formula, case, method, remark, transition level below conduction band (+1/-1) [eV], "transition level below conduction band (+1/-1, after any downhill hop at each charge) [eV]"
H_i in amorphous InGaZnO4 with a low mass density of 5.24 g/cm³, averaged over sites, HSE06 (relaxed in HSE06), "a learned potential made the glass; not checked against measurements; the RPA puts such levels lower in energy; some of its traps are shallow in r2SCAN, and may ionise in a larger cell", -0.38, -0.38